We ran MACE-MPA-0 (machine-learned potential) on Ca2Br3Cl (Pm) (+1.2% uniaxial strain along [001]) and found that its atomic volume is 33 Å³ per atom. When GeSc4Te7 (P-3m1) is calculated with DFT (PBEsol) (remark: doubtful: it includes the strain energy of another functional's geometry), the E_form is -1.0 eV/atom. We ran DFT (PBEsol) on ScInGaN3 (P3m1) (-2.4% biaxial strain in the (10-10) plane, other dimensions held) and found that its electron effective mass m* is 0.40 mₑ. We ran PET-OMAD-S (machine-learned potential) on ordered Sc0.8Al0.2N (I4/mmm) (remark: without LO-TO splitting) and found that its highest-frequency Γ mode without LO–TO splitting is 769 cm^-1.